Calculated properties

When Al(001)/Ge(001) contact with an interfacial Cl interstitial (at a coverage of 1.55 × 10¹⁴ atoms cm⁻²) is calculated with DFT (r2SCAN) (remark: another sort of site lies lower; a lone dopant may differ; an idealized interface; this method failed its lab check), the solute energy difference (aluminum interior minus germanium interior) is 0.82 eV and the Schottky barrier height change for electrons relative to the clean interface is 0.08 eV. We ran DFT (r2SCAN) on an interstitial chlorine atom at the interface of In₀.₅Al₀.₅P grown on (001)-oriented In₀.₅Ga₀.₅P (at a coverage of 1.55 × 10¹⁴ atoms cm⁻²) and found that its partition energy in In₀.₅Al₀.₅P relative to In₀.₅Ga₀.₅P is -0.11 eV.